Q: What does r2SCAN+rVV10 give for Ca-substituted polar orthorhombic HfO₂ with Ca on 3.12% of cation sites and 1.56% of the O sites vacant to compensate it ((001)-oriented film at -1% biaxial strain, single Hf₃₁CaO₆₃ special quasirandom structure)?
A: The effective coordination number of calcium is 5.9, the average bond length of Ca is 2.281 Å, the effective coordination number of hafnium is 6.7, the average bond length of Hf is 2.121 Å, the effective coordination number of oxygen is 3.4 and the average bond length of O is 2.121 Å.

Task: estimate the r2SCAN+rVV10 result for Ca-substituted polar orthorhombic Hf₀.₅Zr₀.₅O₂ with Ca on 3.12% of cation sites and 1.56% of the O sites vacant to compensate it ((111)-oriented film at +2% biaxial strain, single Zr₁₆Hf₁₅CaO₆₃ special quasirandom structure).
Answer: effective coordination number of calcium 6.0, average bond length of Ca 2.317 Å, effective coordination number of hafnium 6.6, average bond length of Hf 2.138 Å, effective coordination number of zirconium 6.5 and average bond length of Zr 2.151 Å

Task: estimate the r2SCAN+rVV10 result for orthorhombic antipolar ZrO₂ (space group No. 61, Pbca) containing calcium on 3.12% of its cation sites and charge-balancing oxygen vacancies on 1.56% of its O sites (lattice-matched to the polar phase's (001) plane under -3% biaxial strain, own minimum-energy orientation, cation disorder from a single Zr₃₁CaO₆₃ SQS).
Answer: effective coordination number of calcium 6.0, average bond length of Ca 2.299 Å, effective coordination number of zirconium 6.7, average bond length of Zr 2.139 Å, effective coordination number of oxygen 3.4 and average bond length of O 2.139 Å